DFT results

Ac2CdO4 (I4/mmm) (lattice fixed to that of MgAc2O4) was studied in PBEsol, where its elastic stiffness constant C33 equals 351.6 GPa, its elastic stiffness constant C44 equals 46.84 GPa, its ν_VRH equals 0.367, its isotropic aggregate V_P equals 5.443 km/s, its v_t (polycrystal) equals 2.498 km/s and its Debye temperature (elastic) equals 344.6 K. Within LDA, ordered Cd0.5Zn0.5PbO2 (Imm2) is found to have a calculated smallest valence-to-conduction band gap at the same k-point of 1.314 eV. Within HSE06, SrCuMnGe2 (I-4m2) is found to have a net magnetic moment μ of 0.83 μ_B/atom. Within r2SCAN+D3(BJ), Se2Ti (P63mc) ((0001) biaxial strain, ε = -2%) is found to have a density of states N(E) averaged over approximately E_F ± 0.2 eV of 0.274 states/eV per atom, an E_strain of 9.041 meV atom⁻¹ and an average in-plane stress (tensile positive) of -2.933 GPa. BaPd2Sb2 (I4/mmm) (uniaxially strained by +3.6% along [100]) was studied in PBEsol+DMFT, where its largest paramagnetic-state d-shell local moment at long times equals 0.019 Bohr magnetons, its max. d-shell μ_inst equals 0.649 Bohr magnetons and its effective mass enhancement equals 1.015. AsFe2I (R3m) (pressurized to 4.5 GPa) was studied in r2SCAN+rVV10, where its net magnetic moment μ equals 1.23 μ_B/atom. Within PET-OMAD-S (machine-learned potential), Bi3Pd8SbSr4 (Fmm2) (under biaxial strain of +3% in the (010) plane, other dimensions fixed) is found to have an E_strain of 15.89 meV atom⁻¹ and an average in-plane stress (tensile positive) of 3.318 GPa. FeCo5Ga2 (I4/mmm) (+2% uniaxial strain along [100]) was studied in r2SCAN-L, where its net magnetic moment μ equals 1.21 μ_B/atom. Within RPA@r2SCAN, B2CoO6Sn (R-3) is found to have an E_f of -2.15 eV per atom. Within MACE-MPA-0+D3(BJ) (machine-learned potential), BO2SeY (Cmc21) (uniaxially strained by +1.2% along [010]) is found to have a volume per atom of 19.2 Å³/atom. CuNb2O6 (P42/mnm) was studied in r2SCAN+rVV10, where its E_f equals -2.41 eV per atom. Within HSE06, Co4CuMnSn2 (P4/mmm) (remark: doubtful: the cell isn't fully relaxed) is found to have a volume per atom of 14.8 Å³/atom. Cs3FPo (Pm-3m) was studied in PBEsol, where its volume per atom equals 39.3 Å³/atom. CrSBr (C2/m) was studied in HSE06, where its effective mass of electrons equals 0.62 mₑ. CoTa (P4/mmm) (lattice fixed to that of TaPd) was studied in HSE06, where its density of states N(E) averaged over approximately E_F ± 0.2 eV equals 0.619 states/eV per atom, its spin polarization around the Fermi energy equals 9.36 %, its elastic stiffness constant C11 equals 276.3 GPa, its elastic stiffness constant C12 equals 106.1 GPa, its elastic stiffness constant C13 equals 187.2 GPa and its elastic stiffness constant C33 equals -180.0 GPa. Sn3Hg3S2Te4 (Pm) was studied in MACE-MPA-0 (machine-learned potential), where its E_f equals -0.20 eV per atom. KTlBr2 (R-3m) (on the lattice of KTlI2) was studied in LDA, where its elastic stiffness constant C33 equals 17.56 GPa, its elastic stiffness constant C44 equals 7.75 GPa, its ν_VRH equals 0.214, its isotropic aggregate V_P equals 2.071 km/s, its v_t (polycrystal) equals 1.249 km/s and its Debye temperature (elastic) equals 120.8 K. CdCu2SiTe4 (Ama2) was studied in LDA (remark: doubtful: it includes the strain energy of another functional's geometry), where its energy difference ΔE with respect to the I-42m ordered configuration equals 30.89 meV atom⁻¹. Ag2Al2S3Te (C2) was studied in PET-MAD-S 1.6 (machine-learned potential) (remark: without LO-TO splitting), where its highest phonon wavenumber at q = 0 (without LO–TO splitting) equals 421 cm-1. Within HSE06, BaIn6Zn (P4/mmm) is found to have a calculated bandgap energy of 0.00 eV. Rh3W (P63/mmc) was studied in r2SCAN+rVV10, where its density of states N(E) averaged over approximately E_F ± 0.2 eV equals 0.723 states/eV per atom. ordered PdGe0.5Si0.5 (P21) was studied in r²SCAN, where its D_calc equals 8.347 g/cm³, its mean nearest-neighbour distance equals 2.481 Å, its unit cell dimension a equals 4.915 Å, its b equals 4.639 Å, its lattice constant c equals 5.503 Å and its β angle of the conventional unit cell equals 96.13 degrees. Within r²SCAN, Pt2Ni3Al5 (C2/m) (+3% biaxial strain in the (001) plane) is found to have a unit cell dimension a of 13.16 Å, a b of 4.247 Å, a lattice constant c of 5.077 Å, a D_calc of 8.700 g/cm³, a mean nearest-neighbour distance of 2.493 Å and a distance from nickel to the closest atom in its first coordination shell of 2.461 Å. Within MACE-MPA-0 (machine-learned potential), Pt2Mo-type VNi2 (Immm) (+3% shear strain between [010] and [100]) is found to have an E_strain of 3.961 meV atom⁻¹ and a shear stress component of 3.656 GPa.